Simulation summary

[HSE] interstitial chlorine in amorphous indium gallium zinc oxide (In:Ga:Zn = 2:3:1), Fermi level at the conduction band edge, relative to ½Cl2 (remark: a learned potential made the glass; not checked against measurements): standard deviation of the formation energy over sites, charge state -1 = 0.64 eV
[HISS + transition-state theory with a kT/h prefactor] near-interface Si dangling bond with three Si back-bonds at Al2O3/Si(001), 0.5 Å into the Si from interface 2, the lower (001) face of Si against Al2O3, total charge -1, reaction: Si-H + H in a bond of the channel → bare Si + H2 (remark: one path at one site in one model; the bonds that change differ from those named; the same calculation in HSE06 missed its lab check): log10 of the zero-point-energy-corrected forward reaction frequency in Hz (s⁻¹) at 125 °C = -1.8, log10 of the zero-point-energy-corrected forward reaction frequency in Hz (s⁻¹) at 400 °C = 4.5, log10 of the ZPE-corrected reverse rate constant in s⁻¹ at 125 °C = -0.2, log10 of the ZPE-corrected reverse rate constant in s⁻¹ at 400 °C = 5.4
[PBEsol on rescaled r2SCAN geometries] ZrSi2 in Cmcm, free-standing 0.55 nm thick (001) film, 3 atomic layers, 300 K, current along [1-10] (remark: not checked against measurements): ballistic conductance divided by width (Gb/W) = 3.61 G₀/nm, Sharvin conductance per unit area = 0.513 ×10¹⁵ S/m², ballistic conductance per unit area normalised by its bulk value = 2.12, σ/σ_bulk (same constant τ) = 2.49
[r²SCAN] baddeleyite (ZrO2), Sr–Ge complex (Sr_Zr–Ge_Zr), ground-state structure at each charge state q (remark: the pair may not be bound; its two charges lie on unlike sites or axes; not checked against measurements): trap level Et − Ev (-2/-4) = 3.56 eV, pressure derivative of the (-2/-4) level position above the valence-band maximum = 48 meV/GPa, pressure dependence of the (-2/-4) level depth below EC, d(EC − ET)/dP = -47 meV/GPa
[r²SCAN] amorphous Ga-Zn oxide (Ga:Zn = 1:5), Zn atom (neighbours O at 1.94, 1.98 and 2.05 Å; H at 1.66 Å; nearest metal Zn at 2.84 Å; 1.66 Å from the defect) at an O vacancy holding two H (charge 0; as two H on metals; the missing O was bonded to 2 Ga and 1 Zn; nearest metals Ga at 1.8 Å, Zn at 2.0 Å, Ga at 2.8 Å, Zn at 3.2 Å and Zn at 3.3 Å) (remark: not checked against measurements; a learned potential made the glass; includes a lasting rearrangement of the glass; with the core hole its sign may differ): ΔEB(Zn 1s, initial state) with respect to the pristine-film Zn average = 0.50 eV, initial-state Zn 1s core-level shift (CLS) from the same atom's binding energy in the pristine structure = 0.37 eV
[ωB97M-V//ωB97X-D3(BJ)] gaseous TeCl(NiPr2), name: chloro(diisopropylamido)tellurium: proportion of Te 5p character in the vertically ionised molecular orbital = 83 %, proportion of Cl 3p character in the vertically ionised molecular orbital = 12 %, rms radius of the orbital vacated by ionization without geometry relaxation = 1.8 angstrom
[r2SCAN+rVV10] short-circuited TiB2(0001)/Pca2_1-Hf0.5Zr0.5O2(001)/TiB2(0001) heterostructure with each electrode terminated by its Ti plane, 8 cation planes thick, ordered alloy, AlB2-type TiB2 strained to fit the film, abrupt single-domain model, polarization counted from cubic fluorite, polarized from bottom to top, with one O moved from the film's outermost layer into the electrode at the top interface, one per 79 Å², neutral cell, planes counted from the interface that the polarization points away from (remark: not checked against measurements): mean Bader charge per cation in cation plane 1 = 2.22 e, mean Bader charge per cation in cation plane 2 = 2.67 e, mean Bader charge per cation in cation plane 3 = 2.67 e, mean Bader charge per cation in cation plane 4 = 2.67 e, mean Bader charge per cation in cation plane 5 = 2.67 e, mean Bader charge per cation in cation plane 6 = 2.64 e
[r2SCAN+rVV10] amorphous HfO2 with 6.7 OH per nm², band of the O-H stretch of OH bonded to two Hf (the higher in wavenumber of 2 such; one mode per cell) at the reacting site before the step O-H* + O-HfCl3* → (O)2HfCl2* + HCl (earlier: HfCl4 binds at O-H and loses Cl as HCl), 1.2 nm² cell (remark: such values missed their lab check in r2SCAN+rVV10; one small patch, and a learned potential made the glass): harmonic frequency = 3806 cm⁻¹, 0→1 transition wavenumber (Morse oscillator estimate) = 3620 cm⁻¹, harmonic vibrational frequency upon H-to-D isotopic substitution = 2770 cm⁻¹
[RPBE//rev-vdW-DF2] C2H5 adsorbed on Ru(0001) precovered with 2.9 PF3 per nm², 1.02 nm² cell (remark: the same calculation in rev-vdW-DF2 missed its lab check on clean surfaces): ΔE_form (ref. CH4(g) and H2(g)) = 1.73 eV, adsorption energy difference from the bare surface (positive if weaker) = 0.09 eV
[PBEsol on HSE06 geometries] zinc-blende GaAs in F-43m, vacancy–S complex (V_Ga–S_As), charge -1, spin 1/2, about Cs symmetry, nucleus: As with 4 Ga at 2.45 to 2.47 Å, 4.17 Å from the atom with the most spin, mean of 2 alike (remark: rough, as it's sensitive to the k-mesh): quadrupole coupling constant e²qQ/h of ⁷⁵As = 10.3 MHz
[transition-state theory with Eckart tunneling on ωB97M-V//ωB97X-D3(BJ)] gas-phase reaction of MoO2I2 with (CH3)3CNH2 giving MoO2((CH3)3CNH)I and HI (remark: this method missed its lab check on rates): log10 of the reaction efficiency k/k_coll at 100 °C in the high-pressure limit = -11.2, log10 of the reaction efficiency k/k_coll at 200 °C in the high-pressure limit = -10.2, log10 of the reaction efficiency k/k_coll at 300 °C in the high-pressure limit = -9.5, log10 of the reaction efficiency k/k_coll at 400 °C in the high-pressure limit = -9.0
[DD-PBE0 on HSE06 geometries] cubic BN, Mn substituting for B (Mn_B), charge +2, spin 1, about Td symmetry, nucleus: B with 4 N at 1.55 to 1.56 Å, 5.13 Å from the atom with the most spin, mean of 12 alike: isotropic ¹¹B hyperfine coupling constant = 0.27 MHz, dipolar hyperfine coupling T of ¹¹B (A∥ = a_iso + 2T) = 0.14 MHz, ¹¹B nuclear quadrupole coupling eQV_zz/h = 0.18 MHz, net spin within the atom's Voronoi cell = 0.000 electrons
[r²SCAN] interstitial O near the SiO2/4H-SiC interfaces on both polar faces, 0.7 Å into the amorphous SiO2 from interface 1, the Si face, (0001), of 4H-SiC against SiO2, bonded to 1 C + 1 Si at charge +2, bonded to 1 Si at charge -2, Fermi level at the VBM of 4H-SiC, against O2 molecules (remark: one site in one model; not checked against measurements): defect formation energy in charge state +2 = -3.91 eV, defect formation energy in charge state +1 = -3.73 eV, defect formation energy in charge state 0 = -3.58 eV, defect formation energy in charge state -1 = -0.40 eV, defect formation energy in charge state -2 = 2.48 eV
[a mean-field microkinetic model on r2SCAN+rVV10//rev-vdW-DF2 (worse than guessing on published processes)] thermal ALD of CuAl2 on Al/Cu-terminated θ-CuAl2(101) from Cu(dmap)2, then Al(CH3)3, doses: 10 Pa for 2 s then 100 Pa for 10 s, with 5 s purges, dmap: 1-dimethylamino-2-propoxide (remark: this model missed its lab check; the precursor already loosens a ligand as it lands; the model has no sink for the precursor's carbon, so any that stays limits growth; saturation is unsure, as dense layers rebuild the surface; no growth of CuAl2, with solid C favoured; that may be false, as this functional puts deposition too far uphill; the co-reactant alone keeps depositing its own metal; a gap in growth may be false, as a full layer can jam in the model): net Al growth per cycle at 300 °C = 0.00 atoms/nm², net Cu growth per cycle at 300 °C = 0.00 atoms/nm², net Al growth per cycle at 400 °C = 0.00 atoms/nm², net Cu growth per cycle at 400 °C = 0.00 atoms/nm²
[ωB97M-V/SMD//B3LYP-D4] aqueous-phase Si–N bond cleavage by H2O in the silicon nitride model cluster SiF3-N(SiH3)2, with 1 more explicit water, in pure H2O, adduct-forming associative path (remark: this method missed its lab check): reactant-complex free energy at 25 °C, referenced to the free reactants = 24.2 kJ/mol, free energy of intermediate 1 (adduct) at 25 °C with respect to the separated reactants = 19.4 kJ/mol, Gibbs free energy of TS2 (2 H transfers) relative to the separated reactants at 25 °C = 62.0 kJ/mol, relative Gibbs energy of the adduct INT2 (25 °C, separated reactants as zero) = 1.6 kJ/mol, free energy of the third transition state (Si-N bond breaking) with respect to the isolated reactants at 25 °C = 8.8 kJ/mol, G(product complex) − G(separated reactants) at 25 °C = -12.8 kJ/mol
[r²SCAN] amorphous In-Zn oxide (In:Zn = 1:2), 48 Zn atoms, defect-free, quenched sample 5 (remark: not checked against measurements; a learned potential made the glass): σ of the initial-state Zn 1s CLS over atoms = 0.24 eV, minimum initial-state Zn 1s binding energy shift relative to the mean = -0.74 eV, highest Zn 1s binding energy shift from the atoms' average in the initial-state approximation = 0.54 eV
[HSE] diamond cubic Si in Fd-3m, Bi on Si's site next to Zn on Si's site, charge 0, spin 1/2, about Cs symmetry, nucleus: Si with 3 Si at 2.33 to 2.35 Å and 1 Bi at 2.63 Å, 6.25 Å from the atom with the most spin (remark: probably depends on the cell's size): net spin within the atom's Voronoi cell = 0.026 electrons, net p-electron spin within the atom's projector augmented-wave sphere = 0.011 electrons
[PBEsol on r2SCAN geometries] ZrC in Fm-3m, interstitial Mo (Mo_i) diffusion (remark: not checked against measurements): migration barrier in all three dimensions = 0.68 eV, formation energy of the highest transition state for Mo migration, referenced to bulk Mo = 9.37 eV
[r²SCAN] H at the bcc W Σ5 (310)[001] symmetric tilt GB, solute in its most stable interstitial site, area per solute 0.79 nm² (remark: this method missed its lab check): segregation energy from interstitial solution in bulk tungsten (negative when the solute is bound) = -1.03 eV
[LAK on r2SCAN geometries] amorphous In-Zn oxide (In:Zn = 1:3), O atom (bonded to 1 In and 3 Zn; to 1 In and 2 Zn without the defect; 2.41 Å from the defect) at interstitial H (charge -1; as H on metal; nearest metals Zn at 1.7 Å, In at 1.9 Å, Zn at 2.2 Å, In at 2.5 Å and Zn at 2.9 Å) (remark: such values missed their lab check; a learned potential made the glass; usually not the lowest form at this charge): oxygen-17 quadrupolar coupling C_Q = 1.81 MHz
[RPBE//rev-vdW-DF2] atomic Al adsorbed on Mo(110) precovered with 14.3 Al per nm², 1.75 nm² cell (remark: the same calculation in rev-vdW-DF2 missed its lab check on clean surfaces): formation energy with solid elemental Al as reference = 0.04 eV
[r2SCAN ΔSCF on HSE06 geometries] amorphous Al2O3/amorphous InGaZn4O7 heterostructure, O atom (bonded to 1 Al at 1.80 Å, 1 Ga at 1.90 Å and 2 Zn at 2.01 to 2.19 Å; 2.6 Å from the defect's centre; 0.4 Å into the amorphous Al2O3 from the interface) at an O vacancy with added N (charge +2; spin moment 1 μB; 0.6 Å into the amorphous InGaZn4O7 from the interface) in a stack (remark: atoms' shifts narrowly missed their lab check; one small model of the interface; the mean of any spin-split line; includes a wider rearrangement of the stack): ΔBE(O 1s) vs. the interior mean of defect-free amorphous Al2O3 = 0.52 eV
[HSE] alpha-quartz SiO2 in P3221, B on Si's site next to interstitial Li, charge -1, spin 1/2, about C1 symmetry, nucleus: B with 4 O at 1.43 to 1.50 Å and 1 Li at 2.42 Å, part of the defect, 4.84 Å from the atom with the most spin (remark: this charge is never the stable one; in a test radical the isotropic part was over 25% off the all-electron value): isotropic ¹¹B hyperfine coupling constant = 0.66 MHz, dipolar hyperfine coupling T of ¹¹B (A∥ = a_iso + 2T) = 0.37 MHz
[binary-encounter-Bethe (BEB) theory on G0W0 levels//ωB97X-D3(BJ)] gaseous Hacnac, name: 4-methylamino-3-penten-2-one (remark: this method missed its lab check): peak value of the total electron ionisation cross-section Q_ion = 20.1 Å²
[binary-encounter-Bethe (BEB) theory on G0W0 levels//ωB97X-D3(BJ)] gaseous AlCl(OtBu), name: (tert-butoxo)chloroaluminium (remark: not checked against measurements): rate coefficient for ionization by electron impact (Maxwell–Boltzmann distribution, k_BT_e = 2 eV) = 4.8e-16 m³/s, rate coefficient for ionization by electron impact (Maxwell–Boltzmann distribution, k_BT_e = 3 eV) = 3.9e-15 m³/s, rate coefficient for ionization by electron impact (Maxwell–Boltzmann distribution, k_BT_e = 5 eV) = 2.6e-14 m³/s, rate coefficient for ionization by electron impact (Maxwell–Boltzmann distribution, k_BT_e = 10 eV) = 1.4e-13 m³/s
[ωB97X-D3(BJ)] the gas-phase ligand exchange ScCp2Cl + GeH4 → ScHCp2 + GeH3Cl: entropy of reaction at 298 K and 1 bar = 12.3 J/(mol K), zero-point vibrational energy contribution to the heat of reaction = -3.6 kJ/mol
[PBEsol on HSE06 geometries] ordered Hf0.5Zr0.5O2 in Pc, vacancy–La complex (V_O–La_Hf), polar orthorhombic phase, Hf and Zr in alternate (001) planes, charge +2, spin 1/2, on the O site with 2 Hf and 1 Zr at a mean 2.11 Å, about C1 symmetry, nucleus: La with 8 O at 2.28 to 3.24 Å, part of the defect, 4.7 Å from the atom with the most spin (remark: the defect's images may have set the spin's place): net spin within the atom's Voronoi cell = 0.014 electrons
[ωB97M-V/C-PCM//B3LYP-D4] the aqueous cleavage of the Si-Ge bond of SiH2(GeH3)-GeH3 (a cluster model of SiGe) by HF, 6 further explicit waters, etchant at 1 mol/L, associative path (remark: this method missed its lab check; the change with temperature is unreliable; rough, as its top isn't a saddle; ωB97M-V's barriers for Ge and SiGe are far above those from measured etch rates): log10 of the per-bond transition state theory rate in s⁻¹ at 80 °C in 1 M etchant = -3.8
[ωB97X-D3(BJ)] reactant complex of the gas-phase abstraction Ru(cod)(CO)3 + OH → Ru(cyclo[CH2CH2CHCHCH2CHCHCH])(CO)3 + H2O, doublet; cod: 1,5-cyclooctadiene: relative entropy at 298 K and 1 bar (vs. separated reactants) = -117.0 J/(mol K), ruthenium–oxygen interatomic distance for the additional bond joining the reactants = 2.04 angstrom, Mayer bond order of the extra ruthenium–oxygen bond connecting the two reactant fragments = 0.76, Hirshfeld charge of the first reactant fragment = 0.31 e, net unpaired spin population on the atoms from the first reactant = 0.97
[HSE] an O vacancy with added H near the interface of Al2O3 on As-terminated In0.5Ga0.5As(001), 2.8 Å into the amorphous Al2O3 from interface 1, the upper As-terminated (001) face of In0.5Ga0.5As against Al2O3 (remark: one site in one model): net magnetic moment (spin only) in charge state -1 = 0.00 Bohr magnetons, shortest bond length of the H atom, to Al, charge state -1 = 1.657 angstrom, IAO partial charge on H (charge state -1) = -0.25 e
[r²SCAN] amorphous In-Ga-Zn-O (In:Ga:Zn = 2:1:3), O atom (bonded to 2 In and 2 Zn; 3.05 Å from the defect) at an O vacancy holding two H (charge 0; as two H on metals; the missing O was bonded to 1 Ga and 3 Zn; nearest metals Zn at 1.9 Å, Zn at 2.0 Å, Zn at 2.5 Å, Ga at 3.2 Å and Zn at 3.3 Å) (remark: such values missed their lab check; a learned potential made the glass): oxygen-17 quadrupolar coupling C_Q = 2.80 MHz, η (EFG) = 0.48
[r2SCAN+rVV10] paired Nb_Mo and F_S substitutionals at adjacent sites in free-standing monolayer 2H-MoS2: preferred charge state when the Fermi level lies at the middle of the band gap = 0.00 e